uncovered Pt(111) substrate, one impact of a neutral 4 eV Xe atom, incident at 45° from the normal, on a line that passes 1.30 Å from Pt at the top and 0.93 Å from Pt at the top, slab at 0 K, at the moment of the greatest force on the projectile
functional: PBEsol on r2SCAN geometries
remark: not checked against measurements; one trajectory, not a mean
potential energy relative to the slab at rest and the projectile at infinity: 1.22 eV

uncovered W(100) substrate, one impact of a neutral 8 eV He atom, incident along the normal, on a line that passes 1.87 Å from W at the top and 1.94 Å from W at the top, slab at 0 K, at the moment of the greatest force on the projectile
functional: RPBE on r2SCAN geometries
remark: not checked against measurements; one trajectory, not a mean
potential energy relative to the slab at rest and the projectile at infinity: 7.96 eV

fluorinated (-111) facet of m-HfO2 carrying 18.3 F per nm², one impact of a neutral 25 eV H atom, incident along the normal, on a line that passes 1.14 Å from F 1.0 Å above the top and 1.30 Å from Hf 0.5 Å below the top, slab at 0 K, at the moment of the greatest force on the projectile
functional: r2SCAN+rVV10 on r2SCAN geometries
remark: not checked against measurements; one trajectory, not a mean
potential energy relative to the slab at rest and the projectile at infinity: 14.50 eV

bare Si(100), with buckled dimers (p(2×2)), one impact of a neutral 35 eV Ar atom, incident along the normal, aimed at a point 0.1 Å from the highest Si atom, on a line that passes 0.10 Å from Si at the top and 1.82 Å from Si 1.4 Å below the top, slab at 0 K, at the moment of the greatest force on the projectile
functional: r2SCAN+rVV10 on r2SCAN geometries
remark: not checked against measurements; one trajectory, not a mean
potential energy relative to the slab at rest and the projectile at infinity: 13.63 eV